DFT results

Task: estimate the PBEsol result for the Au-Ni compound Au3Ni4 (space group C2/m) (no spin).
Answer: electronic DOS in a window of about ±0.4 eV centered on the Fermi energy 1.924 states/eV per atom and total energy relative to the FM-initialised calculation 11.03 meV per Ni atom